{"formula": "cubic diamond (C)", "case": "nickel at a substitutional site, charge state -1, 3 unpaired electrons, free-carrier scattering neglected", "xc": "PBEsol (partly with r2SCAN force constants) + T-matrix and Boltzmann transport", "remark": "the same calculation in r2SCAN missed its lab check on dopants that give free carriers; leaves out scattering by the defect's spin or reorientation; from a small supercell, whose images affect the defect strongly", "defect concentration giving ΔκL/κL,0 = −10% at 300 K [cm^-3]": 1.6e+18, "defect concentration giving ΔκL/κL,0 = −50% at 300 K [cm^-3]": 2.5e+19}
{"formula": "free pair of neutral barium and lead atoms", "case": "lowest state found, referenced to the free atoms", "xc": "scalar-relativistic Hartree-Fock", "remark": "not checked against measurements; lacks spin-orbit coupling, which matters here", "pair potential V(r) at r = 2 Å [eV]": 11.51, "pair potential V(r) at r = 2.2 Å [eV]": 6.048, "pair potential V(r) at r = 2.4 Å [eV]": 3.245, "pair potential V(r) at r = 2.6 Å [eV]": 1.112, "pair potential V(r) at r = 2.8 Å [eV]": -0.158}